First-principles data

A C atom (in C2H6NSi; bonded to 3 H and N; one of 2 alike) of reacted SiH3(NMe2) (split into C2H7NSi (on Ru) and 2 × H (on Ru)) on Ru(0001) surface with a 1/4 ML p(2×2) oxygen adlayer in hcp hollow sites (adsorbate coverage of 0.99 per nm²) was studied in r²SCAN ΔSCF on r²SCAN+rVV10 geometries (remark: not checked against measurements; other products may be lower), where its initial-state part of the C 1s shift (relative to C bonded to 3 H and N in gaseous SiH3(NMe2), after adding the adsorbate-free surface's work function) equals 1.23 eV.
Within r²SCAN ΔSCF on r²SCAN+rVV10 geometries, a C atom (bonded to 2 H and 2 C; 2.9 Å above the adsorbate-free surface's top heavy atom) of intact adsorbed butanal on bare TiN(100) (coverage 0.86 per nm²) (remark: not checked against measurements) is found to have an initial-state part of the C 1s shift (relative to C bonded to 2 H and 2 C in gaseous butanal, 1.52 and 1.52 Å from its heavy neighbours, after adding the adsorbate-free surface's work function) of -0.40 eV.